MACE-MPA-0 (machine-learned potential) predicts that CuPt-ordered InGaAs2 (R3m) has a lowest zone-centre optic mode frequency (negative when imaginary) of 48.71 1/cm.

DFT-LDA gives SnBi2Se2Te2 (R3m) a lowest zone-centre optic mode frequency (negative when imaginary) of 38.21 1/cm.

GFN1-xTB (tight binding) predicts that hexagonal WSSe (P6̄m2) (-0.8% (0001) biaxial strain) has a lowest zone-centre optic mode frequency (negative when imaginary) of 16.91 1/cm.

PET-OMAD-S (machine-learned potential) gives trigonal CdZnSeTe (P3m1) a lowest zone-centre optic mode frequency (negative when imaginary) of 35.35 1/cm.

PET-MAD-S 1.6 (machine-learned potential) predicts that NbW (Cmmm) has a lowest zone-centre optic mode frequency (negative when imaginary) of 145.3 1/cm.

PET-OMAD-S (machine-learned potential) predicts that monoclinic Ag₂In₂Sn (Cm) has a lowest zone-centre optic mode frequency (negative when imaginary) of 47.20 1/cm.

SevenNet-l3i5 (machine-learned potential) predicts that tetragonal Sr₂TiPbO₆ (P4/mmm) has a lowest zone-centre optic mode frequency (negative when imaginary) of -327.9 1/cm.

RPBE gives PtIn2 (Fm-3m) a lowest zone-centre optic mode frequency (negative when imaginary) of 121.9 1/cm.

DFT (PBEsol) predicts that MnP-type PtSi (+2% (001) biaxial strain) has a lowest zone-centre optic mode frequency (negative when imaginary) of -30.26 1/cm.

DFT (r2SCAN) gives rhombohedral Rb₂Sn₂O₃ (R3̄m) (keeping the K₂Sn₂O₃ lattice) a lowest zone-centre optic mode frequency (negative when imaginary) of 67.53 1/cm.

DFT (r2SCAN) predicts that trigonal ordered Mg₀.₅Zn₀.₅Se (P3m1) has a lowest zone-centre optic mode frequency (negative when imaginary) of 55.94 1/cm.

PET-MAD-S 1.6 (machine-learned potential) gives LuIn2Ge (P4/mmm) a lowest zone-centre optic mode frequency (negative when imaginary) of -43.47 1/cm.

DFT (r2SCAN) predicts that Cd2SSe (P63mc) has a lowest zone-centre optic mode frequency (negative when imaginary) of 26.82 1/cm.

DFT (PBEsol) gives CuPt-ordered In₀.₅Ga₀.₅Sb a lowest zone-centre optic mode frequency (negative when imaginary) of 34.95 1/cm.

PET-MAD-S 1.6 (machine-learned potential) predicts that cubic Ag₂HgGe (F4̄3m) has a lowest zone-centre optic mode frequency (negative when imaginary) of 31.04 1/cm.

PBE+D3 gives trigonal SrCd₂As₂ (P3̄m1) (+2.4% (0001) biaxial strain) a lowest zone-centre optic mode frequency (negative when imaginary) of 57.22 1/cm.

PET-OMat-S (machine-learned potential) gives hexagonal Mg₁₀LiPb (P6̄2m) a lowest zone-centre optic mode frequency (negative when imaginary) of 57.45 1/cm.

In the lab, unstrained TiO2 (anatase, I41/amd) shows an electronic permittivity of 6.25 (at 600 nm), a refractive index of 2.5612 (at 589.3 nm) and a size of the birefringence of 0.0732 (at 589 nm, 298 K). DFT (PBE) predicts that anatase (TiO₂) (-1.5% (001) biaxial strain) has a lowest zone-centre optic mode frequency (negative when imaginary) of 142.8 1/cm, an average high-frequency dielectric constant of 6.599, an orientationally averaged refractive index in the long-wavelength limit of 2.569 and a double refraction (ne − no) of -0.120.

DFT-LDA gives 1T-SnSe₂ (P3̄m1) (uniaxial [11̄00] strain of -1.5%) a lowest zone-centre optic mode frequency (negative when imaginary) of 127.7 1/cm.

DFT (PBEsol) gives trigonal Li₂MnN₂ (P3̄m1) ([11̄00] axis strained by +1.5%, remaining dimensions unchanged) a lowest zone-centre optic mode frequency (negative when imaginary) of 298.8 1/cm.

DFT (PBEsol) gives TiSi (Cmmm) (+1.6% uniaxial strain along [001]) a lowest zone-centre optic mode frequency (negative when imaginary) of 139.5 1/cm.

DFT (PBEsol) predicts that trigonal ordered Sc₀.₅Ga₀.₅N (P3m1) has a lowest zone-centre optic mode frequency (negative when imaginary) of 146.0 1/cm, an average high-frequency dielectric constant of 6.609, an orientationally averaged refractive index in the long-wavelength limit of 2.571 and a double refraction (ne − no) of -0.041.

SevenNet-0 (machine-learned potential) gives cubic RuSi₂ (Fm3̄m) (keeping the CoSi₂ lattice) a lowest zone-centre optic mode frequency (negative when imaginary) of 318.9 1/cm.

DFT (PBE) predicts that Li2ClBr (R-3m) (+1.5% shear strain between [1-100] and [0001]) has a lowest zone-centre optic mode frequency (negative when imaginary) of 79.91 1/cm, an average high-frequency dielectric constant of 3.198 and an orientationally averaged refractive index in the long-wavelength limit of 1.788.

DFT (PBEsol) predicts that rutile SnO₂ (P4₂/mnm) (uniaxial [001] strain of -2%) has a lowest zone-centre optic mode frequency (negative when imaginary) of 97.97 1/cm.

DFT (PBEsol) predicts that hexagonal LiBaBi (P6̄m2) has a lowest zone-centre optic mode frequency (negative when imaginary) of 61.77 1/cm.

PET-OMat-S (machine-learned potential) predicts that monoclinic MnFe₄Co₃ (Pm) has a lowest zone-centre optic mode frequency (negative when imaginary) of 159.3 1/cm.

PET-OMat-S (machine-learned potential) predicts that As2S2Te (I41md) has a lowest zone-centre optic mode frequency (negative when imaginary) of -126.8 1/cm.

MACE-MPA-0 (machine-learned potential) gives tetragonal CaScSi (P4/nmm) a lowest zone-centre optic mode frequency (negative when imaginary) of 111.2 1/cm.

GFN1-xTB (tight binding) gives wurtzite InAs (P63mc) (+2% biaxial strain in the (0001) plane, other dimensions held) a lowest zone-centre optic mode frequency (negative when imaginary) of 24.65 1/cm.

MACE-MPA-0 (machine-learned potential) gives Cu2CoPtAl4 (Cmmm) (remark: doubtful: it relaxed to a cell whose proportions differ from the given one's by over 8%) a lowest zone-centre optic mode frequency (negative when imaginary) of 84.95 1/cm.

r²SCAN+rVV10 predicts that rhombohedral Ba₂LaTaO₆ (R3̄) has a lowest zone-centre optic mode frequency (negative when imaginary) of 33.84 1/cm.